Calculated properties

When Al5PAs3Sb (Imm2) is calculated with PBE (remark: doubtful), the hole mass (harmonic mean over directions) is 0.253 m_e. We ran PBEsol on Ge2Se3S (C2) and found that its hole mass (harmonic mean over directions) is 0.426 m_e and its energy of mixing from GeSe2 and GeS2 in the I-42d structure is 2.702 meV/atom. When Ge2N2O (Cmc21) is calculated with r²SCAN, the hole mass (harmonic mean over directions) is 1.395 m_e. We ran LDA on YCl₃ (C2/m) and found that its hole mass (harmonic mean over directions) is 1.374 m_e. When Hf₂PbSi₃N₈ (Pm) is calculated with PBE (remark: doubtful), the hole mass (harmonic mean over directions) is 1.295 m_e. We ran LDA on BiSbS2I2 (Pmc21) (remark: doubtful) and found that its hole mass (harmonic mean over directions) is 0.481 m_e. We ran rev-vdW-DF2 on Ge₄Se₃S (R3m) and found that its hole mass (harmonic mean over directions) is 0.135 m_e, its shear modulus (Hill average) is 25.60 GPa, its Young's modulus (Hill average) is 63.43 GPa, its elastic constant C11 is 96.80 GPa, its elastic constant C12 is 25.89 GPa and its elastic constant C13 is 27.12 GPa. When MoW₃Se₂Te₆ (Pmm2) is calculated with GLLB-SC, the hole mass (harmonic mean over directions) is 0.568 m_e. We ran LDA on a sheet of Al₈Te₄Se₃S and found that its hole mass (harmonic mean over directions) is 0.234 m_e. When Ti₃GeN₄O₂ (P1) is calculated with AM05 (remark: doubtful), the hole mass (harmonic mean over directions) is 1.818 m_e. When rock-salt SrSe is calculated with r²SCAN, the hole mass (harmonic mean over directions) is 0.463 m_e. When a sheet of ZrPI (P3m1) (2 layers thick) is calculated with PBE+D3(BJ), the hole mass (harmonic mean over directions) is 0.372 m_e. We ran GLLB-SC on tetragonal BiOI (P4/nmm) (remark: doubtful) and found that its hole mass (harmonic mean over directions) is 0.650 m_e. We ran PBE+D3(BJ) on Bi₂Sb₂TeS₅ (Cm) and found that its hole mass (harmonic mean over directions) is 0.602 m_e and its energy of mixing from BiSbTe3 and BiSbS3 in the R3m structure is -8.447 meV/atom. When Al₂AsSb (R3m) is calculated with revTPSS, the hole mass (harmonic mean over directions) is 0.229 m_e. When Sc₂In₄O₉ (Cm) is calculated with PBEsol, the hole mass (harmonic mean over directions) is 1.222 m_e and the energy of mixing from In2O3 and Sc2O3 in the C2/m structure is 17.01 meV/atom. When Cd3Zn2S3Se2 (R3m) is calculated with PBE, the hole mass (harmonic mean over directions) is 0.271 m_e. We ran PBEsol on Li₄H₈O₄Br₃Cl (Pm) (remark: doubtful) and found that its hole mass (harmonic mean over directions) is 0.996 m_e. When In₂GaAlSe₃S₃ (P1) is calculated with PBE+D4+SOC (remark: doubtful: the gap is so narrow that the bands may be inverted), the hole mass (harmonic mean over directions) is 0.788 m_e. We ran optB86b-vdW on Sn₄TeS₃Se₄ (P3m1) and found that its hole mass (harmonic mean over directions) is 0.632 m_e. When TlInTe₅ (I-4) is calculated with SCAN, the hole mass (harmonic mean over directions) is 0.353 m_e and the energy of mixing from In2Te5 and Tl2Te5 in the I4/m structure is 0.986 meV/atom. We ran PBE+D3(BJ) on 2H-SnS2 (P-3m1) and found that its hole mass (harmonic mean over directions) is 0.722 m_e. We ran PBE+D3(BJ) on InGaS2 (R3m) and found that its hole mass (harmonic mean over directions) is 0.299 m_e, its shear modulus (Hill average) is 18.76 GPa, its Young's modulus (Hill average) is 47.15 GPa, its elastic constant C11 is 85.40 GPa and its elastic constant C12 is 26.60 GPa. We ran PBE+D3(BJ) on In₂SeS (R3m) and found that its hole mass (harmonic mean over directions) is 0.170 m_e, its shear modulus (Hill average) is 15.58 GPa, its Young's modulus (Hill average) is 39.57 GPa, its elastic constant C11 is 69.17 GPa and its elastic constant C12 is 22.58 GPa.